Task: estimate the DFT-HSE06 result for Al2SiSe in I-42d, No. 122.
Answer: Hill shear modulus 35.77 GPa, VRH Young's modulus 90.82 GPa, c11 96.64 GPa, c12 51.89 GPa, c13 47.90 GPa and c33 102.8 GPa

Task: estimate the PET-OMat-S (machine-learned potential) result for NbVB2 in I41md.
Answer: atomic volume 10.4 Å³/atom